First-principles data

Task: estimate the optB88-vdW result for Lu2Bi2AsCl [P3m1, trigonal].
Answer: DOS within ~0.4 eV of EF 0.638 states/eV per atom